First-principles data

formula & symmetry & functional & result & observed \\
\hline
CaLaY2Sb4 & P2/m & r2SCAN+rVV10 & intensity reflection coefficient at 450 nm 29 %; intensity reflection coefficient at 550 nm 32 %; intensity reflection coefficient at 633 nm 31 %; intensity reflection coefficient at 650 nm 31 % & - \\
Ni₄Sn₂YZn & R3̄m, rhombohedral & r²SCAN & imaginary dielectric function ε_2 (interband only) at 3 eV 7.6; imaginary dielectric function ε_2 (interband only) at 5 eV 8.6 & - \\
GaRh₂Ti & I4/mmm, tetragonal & r²SCAN & Rh-site V_zz 2.53 ×10²¹ V/m²; rhodium electric field gradient (EFG) asymmetry parameter 0.00; Ti-site V_zz -0.56 ×10²¹ V/m²; titanium electric field gradient (EFG) asymmetry parameter 0.00; Ti quadrupolar coupling constant C_Q (absolute value) 3.36 MHz; highest Ti NQR frequency 0.719 MHz & - \\
GaO₆PaSr₂ & P2₁/c, monoclinic & r²SCAN & minimum Ga–O interatomic distance 2.01 Å; minimum Pa–O interatomic distance 2.16 Å; minimum Sr–O interatomic distance 2.55 Å & - \\
CrRu₅Ta₆ & Cmmm, orthorhombic & r²SCAN & minimum Ta–Cr interatomic distance 2.66 Å; minimum Ta–Ru interatomic distance 2.69 Å & - \\
Ca₂Na₄P₄Si & Cc, monoclinic & r²SCAN & hole effective mass at 13 degrees from the direction perpendicular to the ab plane 0.76 m0; hole band mass in a direction inclined at 13° to [100] 2.3 m0; m*_h,b 3.0 m0 & - \\
NiTiTaO6 & P42nm & r2SCAN+U & Ti quadrupolar coupling constant C_Q (absolute value) 21.8 MHz; highest Ti NQR frequency 4.36 MHz; Ta-site V_zz -26.0 ×10²¹ V/m²; tantalum electric field gradient (EFG) asymmetry parameter 0.34; Ta quadrupolar coupling constant C_Q (absolute value) 1994 MHz; highest Ta NQR frequency 422 MHz & - \\
manganese dicyanamide & P4₂/mnm, tetragonal & r²SCAN & conduction-band effective mass parallel to the ab plane 11 m0; effective electron mass in the c direction 1.5 m0 & - \\
CsHfNiS₃ & P1̄, triclinic & r²SCAN & unsigned on-site spin magnetic moment (Ni, w/ SOC) 0.81 μB & - \\
AuCuY & P6̄m2, hexagonal & r²SCAN & lightness (L*) 86; colour parameter a* -3; CIE 1976 b* coordinate 31; C*_ab 31 & - \\
Hf3Co6Ga2 & Im-3m & r²SCAN & electronic DOS at the Fermi energy 1.10 per eV per atom & - \\
CuTc₄Ti₅ & P4/mmm, tetragonal & r²SCAN & intensity reflection coefficient at 450 nm 56 %; intensity reflection coefficient at 550 nm 55 %; intensity reflection coefficient at 633 nm 54 %; intensity reflection coefficient at 650 nm 54 % & - \\
In₈Sr₃ & Immm, orthorhombic & r²SCAN & electronic DOS at the Fermi energy 0.37 per eV per atom & - \\
Ba₂NNiSb & P4/mmm, tetragonal & r2SCAN+rVV10 & cell volume per atom 25.6 A^3/atom & - \\
Cu₃Si₂Y & C2/m, monoclinic & r²SCAN & intensity reflection coefficient at 450 nm 42 %; intensity reflection coefficient at 550 nm 43 %; intensity reflection coefficient at 633 nm 45 %; intensity reflection coefficient at 650 nm 47 % & - \\
Mn₂RhS₆ & C2/m, monoclinic & r2SCAN with spin–orbit coupling & magnetocrystalline anisotropy constant 0.15 MJ/m³; magnetic anisotropy ΔE 0.075 meV per magnetic atom; anisotropy field 0.97 T; hardness parameter κ 1.14; upper bound on (BH)_max 28 kJ/m³; magnetic polarization J (spin only) 0.38 T & - \\
Cr₄GdO₁₆Rb₅ & P2/m, monoclinic & r²SCAN & number of 3d electrons per chromium atom in filled states 3.9; mean energy of the filled chromium 3d states measured from the valence band edge -3.60 eV; number of 2p electrons per oxygen atom in filled states 4.7; mean energy of the filled oxygen 2p states measured from the valence band edge -2.03 eV & - \\
RhIBr2 & C2/m & r2SCAN+rVV10 & mean Bader atomic volume of rhodium 15.1 Å3; mean Bader atomic volume of iodine 37.0 Å3; mean Bader atomic volume of bromine 30.0 Å3 & - \\
AgRu₅Sc₆ & Immm, orthorhombic & r²SCAN & imaginary dielectric function ε_2 (interband only) at 3 eV 14; imaginary dielectric function ε_2 (interband only) at 5 eV 12 & - \\
B19 NbPt & - & r²SCAN & Nb-site V_zz -4.23 ×10²¹ V/m²; niobium electric field gradient (EFG) asymmetry parameter 0.22; Nb quadrupolar coupling constant C_Q (absolute value) 32.8 MHz; highest Nb NQR frequency 5.44 MHz & - \\
Cs2CrO4 & Pnma & r²SCAN & m_e* 11.00 m0 & - \\
tantalum nitride & P6̄2m, hexagonal & HSE06 & computed bandgap 0.00 eV & band gap 0 eV (ε, hexagonal, a metal, no gap) \\
FrGeAt3 & R3m & r2SCAN+rVV10 & m_e* 0.23 m0 & - \\
CsCl-type HgMg & - & r²SCAN & minimum Mg–Hg interatomic distance 2.99 Å & - \\
HfNi₂Sc & Amm2, orthorhombic & r²SCAN & shear modulus of elasticity 38.8 GPa; Young's modulus 106 GPa; Poisson ratio 0.36; density 8.80 g/cm3; inverse volume compressibility 129 GPa; Ranganathan–Ostoja-Starzewski anisotropy index 0.66 & - \\
La2Pd4GeAs3 & P-4m2 & r²SCAN & (ρλ)_max (worst transport axis) 43.2 ×10⁻¹⁶ Ω m² & - \\
BaO₈P₂Th & C2/c, monoclinic & r²SCAN & Ba-site V_zz -7.51 ×10²¹ V/m²; barium electric field gradient (EFG) asymmetry parameter 0.36; Ba quadrupolar coupling constant C_Q (absolute value) 42.8 MHz; highest Ba NQR frequency 21.9 MHz; Th-site V_zz 30.2 ×10²¹ V/m²; thorium electric field gradient (EFG) asymmetry parameter 0.29 & - \\
Cu₃Pt₂ & R3̄m, rhombohedral & r²SCAN & ε′(633 nm) -15; imaginary dielectric function ε_2(633 nm) 16 & - \\
Ca2PtSi2 & P4/mbm & r²SCAN & mean Bader atomic volume of calcium 13.5 Å3; mean Bader atomic volume of platinum 29.2 Å3; mean Bader atomic volume of silicon 21.3 Å3 & - \\
Ba₄Bi₃O₁₂Sr & Im3̄m, cubic & r²SCAN & density of states at the Fermi energy including spin-orbit interaction 0.15 per eV per atom & - \\
Co5Pt4 & I4/mmm & r²SCAN & imaginary dielectric function ε_2 (interband only) at 0.5 eV 130; imaginary dielectric function ε_2 (interband only) at 0.75 eV 65; imaginary dielectric function ε_2 (interband only) at 1 eV 53; imaginary dielectric function ε_2 (interband only) at 1.25 eV 45; imaginary dielectric function ε_2 (interband only) at 1.5 eV 35; imaginary dielectric function ε_2 (interband only) at 2 eV 26 & - \\
Hf3Pt4Bi2Sb2 & I-42m & r²SCAN & m_e* 0.26 m0 & - \\